First-principles data

Compound & Symmetry & Method & σ_abs/V for a small spherical nanoparticle in water at λ = 400–700 nm [μm²/μm³] & σ_abs/V for a small spherical nanoparticle in water at λ = 700–1350 nm [μm²/μm³] \\
\hline
Ba3Ag2Zn & P4/mmm & r2SCAN & 28 & 14 \\